Within detailed balance with unit sticking on optB88-vdW//rev-vdW-DF2, adsorbed Mo(CO)₆ on Mo(111) (remark: the same calculation in rev-vdW-DF2 missed its lab check on binding energies) is found to have a log10(k_d/s⁻¹) for desorption at 200 °C of -24.3, a log10(k_d/s⁻¹) for desorption at 300 °C of -16.6 and a log10(k_d/s⁻¹) for desorption at 400 °C of -11.2. Within rev-vdW-DF2//r2SCAN+rVV10, the reaction [C5H14NSi]* + HfCp2Me2 → Me* + [C5H14NSi]Hf(C5H5)2Me* (HfCp2Me2 = bis(cyclopentadienyl)dimethylhafnium) at a full inhibitor layer of (dimethylamino)trimethylsilane (bound by SiMe3(NMe2) → SiC5H14N* + ½ H2; 2.0 per nm²) on bare W(110) (1.48 nm² cell) (remark: not checked against measurements; from a constrained structure, not a true saddle) is found to have a transition-state energy relative to the separated reactants of 1.47 eV and an activation barrier relative to the adsorbed state of 2.05 eV. The reaction O-[C3H9Si]* + Ru(acac)3 → O-Ru(acac)2* + [C3H9Si]acac (Ru(acac)3 = tris(acetylacetonato)ruthenium) at a full inhibitor layer of (dimethylamino)trimethylsilane (bound by SiMe3(NMe2) + H* → SiC3H9* + C2H7N; 2.8 per nm²), less one molecule per cell, on a-SiO₂ with a surface OH coverage of 4.1 per nm² (cell footprint 1.45 nm², gas pressure set to 10 Pa) was studied in transition-state theory on optB88-vdW//r2SCAN+rVV10 (remark: not checked against measurements; a higher saddle may lie on the way; crowded by its periodic images; one patch of a glass that a learned potential made; the slab has a lower form; with estimated vibrations), where its common logarithm of the net per-site reaction rate in s⁻¹ at 150 °C, competition from other reactions ignored equals -32.3, its common logarithm of the net per-site reaction rate in s⁻¹ at 250 °C, competition from other reactions ignored equals -27.1 and its common logarithm of the net per-site reaction rate in s⁻¹ at 350 °C, competition from other reactions ignored equals -23.5. H2 adsorbed on β-Si3N4(0001) with 6.0 OH and 6.0 NH per nm², carrying the product of Ru(dmbd)(CO)3 → Ru(dmbd)(CO)2* + CO (simulation cell cross-section 1.50 nm²) was studied in r2SCAN+rVV10 (remark: not checked against measurements; the slab has a lower form), where its energy of molecular adsorption, with negative values meaning bound equals -0.08 eV. Within r2SCAN+rVV10, the reaction Si-C + H2O → Si-OH + H-C of one molecule with one Si-C bond in hydrogenated amorphous silicon carbonitride (a-SiCN:H, 21 at.% H, Si₄₆N₃₂C₂₆H₂₈ cell) (at one 1.92 Å bond picked for a low transition state, with the attacked Si bonded to 1 H, 1 N and 2 C, and the leaving C to 1 H and 3 Si at angles of 97°, 112° and 133° to the bond, in the product) (remark: the glass is a bond-switching model) is found to have a Bader charge on the attacked Si atom of 2.96 e, a leaving C Bader charge of -1.51 e, a Bader charge of the oxygen from the molecule of -1.49 e and an atoms-in-molecules (AIM) net charge of the transferred hydrogen of 0.12 e. Within r2SCAN, a Ga atom (bonded to 4 O; 2.96 Å from the defect) at an O vacancy holding two H (charge 0; as two H on metals; the missing O was bonded to 2 Ga and 1 Zn; nearest metals Ga at 1.9 Å, Zn at 2.1 Å, Ga at 2.2 Å, In at 3.4 Å and Ga at 3.7 Å) in a-InGaZnO₄ at a low density of 5.24 g/cm³ (remark: not checked against measurements; a learned potential made the glass; with the core hole its sign may differ) is found to have a Ga 1s binding energy shift without final-state effects, relative to the Ga average in the defect-free film of 0.03 eV and a Ga 1s binding energy shift in the initial-state approximation, relative to the same atom without the defect of 0.00 eV. Within r2SCAN+rVV10, nitrogen-doped ZrO₂, monoclinic P21/c polymorph, 3.12% anion-site substitution, 1.56% of O sites vacant as compensation (clamping: polar-phase (111) plane at 0% biaxial strain, orientation: lowest in energy for this phase, cell: Zr₃₂O₆₁N₂) (remark: the monoclinic phase is strongly distorted) is found to have an average Bader charge of Zr of 2.67 e, an average Bader charge of N of -1.71 e and an average Bader charge of O of -1.35 e. the transition state for C diffusion into Ru(0001) (C coverage 1.7 atoms/nm², between the most stable surface site and the most stable subsurface site up to 2.15 Å deep) was studied in rev-vdW-DF2, where its vertical offset of C above the highest atoms of the clean substrate equals 0.06 angstrom, its minimum C–Ru interatomic distance equals 1.85 angstrom and its C Bader charge equals -0.62 e. Within ωB97M(2)//PBE0-D3(BJ), the gas-phase reaction PCl3 + H2O → PCl2(OH) + HCl (remark: not checked against measurements; the barrier from the reactants' complex may be much higher) is found to have a ΔH‡ (298 K), one step, relative to separated reactants of 182.8 kJ/mol. Within transition-state theory with Eckart tunneling on CCSD(T)//ωB97X-D3(BJ), the reaction NbF₅(g) + SiHCl₃(g) → Nb(SiCl₃)F₄(g) + HF(g) (remark: not checked against measurements; its basis overbinds saddles with such heavy atoms, so the barrier is probably too low) is found to have a log10(k_∞/cm³ molecule⁻¹ s⁻¹) at 100 °C of -39.5, a log10(k_∞/cm³ molecule⁻¹ s⁻¹) at 200 °C of -34.3, a log10(k_∞/cm³ molecule⁻¹ s⁻¹) at 300 °C of -30.8 and a log10(k_∞/cm³ molecule⁻¹ s⁻¹) at 400 °C of -28.4. A surface Si atom (bonded to 3 Si, and to Hf of the adsorbate; 0.2 Å below the adsorbate-free surface's top heavy atom) beside intact adsorbed HfCp(NMe2)3 on adsorbate-free Si(100) with buckled Si-Si dimers in a p(2×2) arrangement (surface coverage 0.85 nm⁻²) was studied in PBEsol ΔSCF on r2SCAN+rVV10 geometries (remark: its lab check passed, but had no case like this; partly dissociated, with a bond stretched by over 18%), where its Si 2p3/2 core-level binding energy (CLBE, from the surface's pre-adsorption vacuum level, aligned to one measured peak) equals 103.76 eV and its Si 2p3/2 core-level shift with respect to the substrate line equals -0.58 eV. Within RPBE//rev-vdW-DF2, AlBrI₃ adsorbed on the Al-terminated Al₃Ta(110) surface (remark: the same calculation in rev-vdW-DF2 missed its lab check; a bond is so stretched that an adsorbate may be little more than its pieces; some starts fell apart, so it may be short-lived) is found to have a reaction energy to form it from solid aluminum and gaseous HBr, HI and H₂ of -4.85 eV. CH₂CH(ads) → C₂H₂(ads) + H(ads) on Al-terminated RuAl(100) was studied in rev-vdW-DF2, where its length of the breaking C-H bond in the transition state equals 1.85 angstrom, its transition-state imaginary-mode wavenumber with immobile slab atoms, sign dropped equals 554 cm^-1, its Bader charge on the adsorbate in the transition state (net) equals -2.25 e and its ZPE correction to the forward barrier equals -0.16 eV. adsorbed COOH on Rh(111) was studied in optB88-vdW//rev-vdW-DF2 (remark: the same calculation in rev-vdW-DF2 missed its lab check), where its formation energy relative to H₂O(g), CH₄(g) and H₂(g) equals 1.09 eV. Within transition-state theory on RPBE//r2SCAN+rVV10, the reaction (O)2Sn(NMe2)2* + H2O → (O)2Sn(NMe2)(OH)* + HNMe2 (co-reactant's ligand exchange; following O-H* + Sn(NMe2)4 → O-Sn(NMe2)3* + HNMe2 and then O-H* + O-Sn(NMe2)3* → (O)2Sn(NMe2)2* + HNMe2; the grafted Sn is bonded to two O of the surface) on hydroxylated rutile SnO₂ (110) surface with terminal and bridging OH densities of 4.7 and 4.7 nm⁻² respectively (periodic surface cell, 1.29 nm²) (remark: r2SCAN+rVV10 missed its lab check on barriers; a lower path may exist; sensitive to the slab's thickness; the products lie above the transition state; the starting fragment isn't quite the equation's) is found to have a log10 r (r in s⁻¹ per free site), from the gas phase at 1 Torr and 100 °C of -2.4, a log10 r (r in s⁻¹ per free site), from the gas phase at 1 Torr and 200 °C of -1.6, a log10 r (r in s⁻¹ per free site), from the gas phase at 1 Torr and 300 °C of -1.1 and a log10 r (r in s⁻¹ per free site), from the gas phase at 1 Torr and 400 °C of -0.7. H2O adsorbed on fluorinated hexagonal La2O3(0001), with 15.0 F per nm² (adsorbed as the whole molecule, 0.83 per square nanometre) was studied in rev-vdW-DF2//r2SCAN+rVV10 (remark: not checked against measurements; one of several forms of this termination; the surface is metastable, as it has a lower form; a bond of the surface opens), where its E_slab+ads − E_slab − E_ads,free equals -0.70 eV. Within ωB97M-V//ωB97X-D3(BJ), the gas-phase dissociative electron attachment e⁻ + V(SiH3)3 → V(SiH3)2⁻ + SiH3 (remark: not checked against measurements) is found to have a 0 K thermochemical threshold energy of -0.40 eV. the decomposition of surface-bound Si₂H₆ to surface-bound SiH₃SiH₂ and H on Ir(111) with 7.8 coadsorbed F atoms per nm² (cell cross-section 1.03 nm^2) was studied in r2SCAN+rVV10//rev-vdW-DF2 (remark: the same calculation in rev-vdW-DF2 missed its lab check on clean surfaces' barriers; no saddle was found on the path; a reactant or product has no intact minimum; further bonds break past the saddle), where its top of the proposed energy profile, with the gas-phase reactant as the zero of energy equals -1.33 eV. Within RPBE//rev-vdW-DF2, Al(CH₃)BrCl adsorbed on the Al-terminated Al₃Ti(110) surface (remark: the same calculation in rev-vdW-DF2 missed its lab check) is found to have a chemisorption or physisorption energy (negative if bound) of -0.96 eV and an energy of formation from Al(s), HBr(g), CH₄(g), HCl(g) and H₂(g) of -2.39 eV. The reaction [C5H13O2Si]* + Ru(EtCp)2 → EtCp* + [C5H13O2Si]Ru(EtCp)* (Ru(EtCp)2 = bis(ethylcyclopentadienyl)ruthenium) at a full inhibitor layer of trimethoxy(propyl)silane (bound by Si(nPr)(OMe)3 + H* → SiC5H13O2* + CH4O; 2.5 per nm²) on a-HfO₂ with a surface OH coverage of 6.7 per nm² (simulation cell cross-section 1.19 nm²) was studied in r2SCAN+rVV10 (remark: not checked against measurements; from a constrained structure, not a true saddle; one patch of a glass that a learned potential made), where its transition-state energy relative to the separated reactants equals 4.12 eV and its activation barrier relative to the adsorbed state equals 4.87 eV. Within r2SCAN, W incorporated on the C sublattice in 3C-SiC (+4 charge state, W relaxes to an interstitial-like position next to the vacated site) is found to have a W self-force constant along the softest principal axis of 27.8 eV/Å², an on-site force constant of W along the intermediate principal axis of 39.8 eV/Å² and a maximum principal value of the onsite force-constant tensor Φ_ii of the tungsten atom of 39.8 eV/Å². An O atom (bonded to 3 Ga; 2.18 Å from the defect) at interstitial H (charge -1; as a hydroxyl; nearest metals Ga at 2.3 Å, Ga at 2.4 Å, Ga at 2.5 Å, In at 2.5 Å and In at 2.8 Å) in amorphous oxide with a metal composition of In:Ga:Zn = 2:3:1 was studied in r2SCAN (remark: such values missed their lab check; a learned potential made the glass; it may ionize in a larger cell; metals trap two of the electrons, and in HSE06 such forms are almost never as stable as charge +1), where its C_Q (e²qQ/h) of ¹⁷O equals 5.01 MHz and its quadrupole asymmetry parameter η equals 0.32. One CO molecule in hydrogenated amorphous silicon, with 10% H (modelled as H12Si108) (at one cell's bottleneck, in a ring of 11 Si atoms, centred 1.27 Å from the nearest atom of the undisturbed glass, closest contact C to H 2.22 Å, at the transition state) was studied in r2SCAN+rVV10 (remark: a learned potential made the glass; for the intact gas, which may also react with the glass; the gas is partly an ion, which semilocal DFT favours), where its net Bader charge on the molecule equals -0.36 e, its intramolecular bond length equals 1.168 angstrom, its maximum host-atom displacement equals 0.94 angstrom and its E_strain (glass) equals 0.86 eV. AlH3(N(CH3)3) adsorbed on Al/Ni-terminated NiAl(110) precovered with 3.2 CH2CHCH2 per nm² (cell cross-section 0.94 nm^2) was studied in rev-vdW-DF2 (remark: this method missed its lab check on clean surfaces), where its chemisorption or physisorption energy (negative if bound) equals -1.50 eV and its weakening of adsorption relative to the clean surface (positive if weaker) equals 0.44 eV. Within LDA on r2SCAN+rVV10 geometries, Sc in place of Al paired with Sc in place of Al at the 180° domain wall on (10-10) in wurtzite AlN (the zigzag inversion boundary IDB*, charge 0, defect at (0.333, 0.667, 0) and (-0.667, -0.333, 0) of the non-polar parent's cell, one defect per 185 Å² of wall) (remark: not checked against measurements) is found to have a defect–wall interaction energy, with attraction counted as positive of 0.089 eV and a defect energy offset between the two domains, magnitude of 0.000 eV. An H atom (neighbours Ga at 1.68 Å (which has 4 O), Ga at 2.00 Å (4 O); nearest O at 2.48 and 2.52 Å) at an O vacancy holding one H (charge 0; as H on metal; the missing O was bonded to 3 Ga; nearest metals Ga at 1.8 Å, Ga at 2.0 Å, Ga at 2.6 Å, Ga at 2.7 Å and Ga at 3.0 Å) in am-Ga₂O₃ was studied in r2SCAN (remark: not checked against measurements; a learned potential made the glass; it may ionize in a larger cell; this form is never the stable one in HSE06), where its ¹H a_iso equals 12.7 MHz, its principal value of A(¹H) with the smallest magnitude equals 11.1 MHz, its second-strongest principal hyperfine coupling to the hydrogen-1 nucleus equals 12.1 MHz and its ¹H HFCC (largest-magnitude principal component) equals 15.1 MHz. Pd on Zn's site in wurtzite ZnO (P63mc) (net spin 3 μB at charge +1 and 2 μB at charge 0) was studied in HSE06 (remark: such values missed their lab check), where its lattice relaxation energy in charge state +1, starting from the relaxed structure of charge state 0 equals 0.76 eV, its S_HR in charge state +1, from the geometry of charge state 0 equals 26, its effective vibrational quantum ħΩ at charge +1 along the generalized coordinate Q between charge states +1 and 0 equals 25 meV, its lattice relaxation energy in charge state 0, starting from the relaxed structure of charge state +1 equals 0.82 eV, its S_HR in charge state 0, from the geometry of charge state +1 equals 27 and its effective vibrational quantum ħΩ at charge 0 along the generalized coordinate Q between charge states +1 and 0 equals 25 meV. Al at an interstitial site in rhombohedral lead zirconium titanium oxide (Pb₂ZrTiO₆) (R3m, rhombohedral) was studied in HSE06 (remark: not converged with the cell's size; a lower state may be missing; a charge may not be stable; the host's gap is unsure; this method missed its lab check), where its charge-state transition level (1+/2+) referenced to the VBM equals 3.37 eV and its charge-state transition level (1+/2+) under the CBM equals 0.55 eV. Within PBEsol, Cr3Si-type Mo₃Pt (geometry optimized at the r²SCAN level) (remark: the lattice has imaginary phonons at 295 K in one or more functionals) is found to have a ballistic conductance per unit area across the (001) plane of 0.742 ×10¹⁵ S/m², a ballistic conductance per unit area across the (110) plane of 0.819 ×10¹⁵ S/m² and a ballistic conductance per unit area across the (111) plane of 0.866 ×10¹⁵ S/m². Within transition-state theory on rev-vdW-DF2//r2SCAN+rVV10 (no better than guessing on published processes), the initial uptake of bis(ethylcyclopentadienyl)ruthenium after the inhibitor acetic acid (100 Pa; a layer with a one-molecule gap in each cell wherever it stays) on clean Ru(0001) vs. β-Si₃N₄(0001) (6.0 OH/nm², 6.0 NH/nm²) (precursor partial pressure 10 Pa) (remark: this method missed its lab check on sticking probabilities; first steps on ideal surfaces, not a film's selectivity; the slab has a lower form; this approach missed its lab check on selectivity; uptake on Ru(0001) is rough) is found to have an orders of magnitude in uptake-rate ratio, Ru(0001) over hydroxylated Si₃N₄, at 150 °C of 10.2, an orders of magnitude in uptake-rate ratio, Ru(0001) over hydroxylated Si₃N₄, at 250 °C of 6.9 and an orders of magnitude in uptake-rate ratio, Ru(0001) over hydroxylated Si₃N₄, at 350 °C of 4.8. the gas-phase reaction Hf(NMe2)(OH)3 → Hf(NMe2)(OH)2 + OH was studied in a collision-limit estimate on ωB97M-V//PBE0-D3(BJ) (remark: not checked against measurements), where its log10 of an upper bound on the high-pressure rate constant in s⁻¹ at 200 °C equals -42.7, its log10 of an upper bound on the high-pressure rate constant in s⁻¹ at 300 °C equals -32.3 and its log10 of an upper bound on the high-pressure rate constant in s⁻¹ at 400 °C equals -25.1. Er incorporated on the Mo sublattice in molybdenite (MoS₂) (P6₃/mmc, hexagonal) was studied in DD-RSH-CAM (remark: a charge may not be stable; this method missed its lab check), where its lower end of the stable charge-state range equals -3 e.